First-principles data

| crystal | space group | system | method | remark | result |
|---|---|---|---|---|---|
| CoHgC4N4Se4 | I-4, #82 | -1.6% biaxial strain in the (001) plane | PBEsol+SOC | - | maximum local spin moment 2.453 Bohr magnetons; largest magnitude of the atomic orbital moment μ_L 0.169 Bohr magnetons |
| GaNi2BiO6 | R3, #146 | -2.4% biaxial strain in the (11-20) plane | HSEsol | doubtful: the cell isn't fully relaxed | maximum local spin moment 1.661 Bohr magnetons; energy relative to the unstrained structure 10.62 meV per atom; mean in-plane normal stress in the tension-positive convention -7.207 GPa |